Calculated properties

β-ZrF4(100) slab with one ZrF4 unit added, reaction Zr(OCH3)2* + F* + CH3OH(g) → Zr(OCH3)3* + HF(g) at the added Zr atom (originally bonded to 6 F), 1.54 nm² cell
functional: RPBE//r²SCAN+rVV10
remark: not checked against measurements
ligand-uptake reaction energy: 0.11 eV

(001) surface of SnF4, reaction Sn* + F* + Htfac(g) → Sn(tfac)* + HF(g) (tfac = trifluoroacetylacetonate) at a top Sn atom (originally bonded to 6 F), 1.65 nm² cell
functional: RPBE//r²SCAN+rVV10
remark: not checked against measurements
ligand-uptake reaction energy: 0.57 eV

GaF3 in amorphous form, reaction Ga(HCOO)2* + F* + HCOOH(g) → Ga(HCOO)3* + HF(g) at a top Ga atom (originally bonded to 5 F), 1.39 nm² cell
functional: r²SCAN+rVV10
remark: not checked against measurements; one site of one small amorphous model
ligand-uptake reaction energy: 0.08 eV

ZrF4 in amorphous form, reaction ZrH3* + F* + H2(g) → ZrH4* + HF(g) at a top Zr atom (originally bonded to 6 F), 1.39 nm² cell
functional: RPBE//r²SCAN+rVV10
remark: not checked against measurements; one site of one small amorphous model
ligand-uptake reaction energy: 2.01 eV

m-ZrO2(-111) fluorinated to 18.0 F per nm², reaction ZrBr2* + F* + HBr(g) → ZrBr3* + HF(g) at a top Zr atom (originally bonded to 6 F; already out on the surface, 6.4 Å from its lattice site), in a rebuilt form of the surface, 1.33 nm² cell
functional: rev-vdW-DF2//r²SCAN+rVV10
remark: not checked against measurements; the surface has many rebuilt forms, and lower ones may exist; the surface is metastable, as it has a lower form
ligand-uptake reaction energy: 0.26 eV

(110) surface of CuCl, reaction Cu* + TMEDA(g) → Cu(TMEDA)* (TMEDA = tetramethylethylenediamine) at a top Cu atom (originally bonded to 3 Cl), 1.60 nm² cell
functional: ωB97M-V//r²SCAN+rVV10
remark: not checked against measurements; the whole slab distorted, so it may not be the real surface
ligand-uptake reaction energy: -1.14 eV

fluorinated anatase TiO2(101), with 10.3 F per nm², reaction Ti* + F* + SiH4(g) → TiH* + SiH3F(g) at a top Ti atom (originally bonded to 4 O and 2 F), 1.16 nm² cell
functional: RPBE//r²SCAN+rVV10
remark: not checked against measurements; a state may be metastable
ligand-uptake reaction energy: 0.56 eV

clean Cu2O(111) surface, reaction CuCl(py)* + pyridine(g) → CuCl(py)2* (py = pyridine) at a top Cu atom (originally bonded to 1 O), 1.24 nm² cell
functional: rev-vdW-DF2//r²SCAN+rVV10
remark: not checked against measurements; another spin state is close in energy; crowded by its periodic images; its electronic state is in doubt
ligand-uptake reaction energy: -1.00 eV

amorphous HfF4, reaction Hf(NMe2)3* + F* + HNMe2(g) → Hf(NMe2)4* + HF(g) at a top Hf atom (originally bonded to 6 F), 1.39 nm² cell
functional: HSE06-D3(BJ)//r²SCAN+rVV10
remark: not checked against measurements; a state may be metastable; one site of one small amorphous model
ligand-uptake reaction energy: 1.71 eV

InF3(01-12), reaction In(CF3COO)2* + F* + CF3COOH(g) → In(CF3COO)3* + HF(g) at a top In atom (originally bonded to 6 F), 1.17 nm² cell
functional: HSE06-D3(BJ)//r²SCAN+rVV10
remark: not checked against measurements; a state may be metastable
ligand-uptake reaction energy: 0.56 eV

(111) surface of BaF2, reaction Ba* + F* + CH3OH(g) → Ba(OCH3)* + HF(g) at a top Ba atom (originally bonded to 7 F), 1.48 nm² cell
functional: ωB97M-V//r²SCAN+rVV10
remark: not checked against measurements
ligand-uptake reaction energy: 0.90 eV

(101) surface of ZnF2, reaction Zn* + F* + Hhfac(g) → Zn(hfac)* + HF(g) at a top Zn atom (originally bonded to 5 F), 1.32 nm² cell
functional: ωB97M-V//r²SCAN+rVV10
remark: not checked against measurements
ligand-uptake reaction energy: -0.64 eV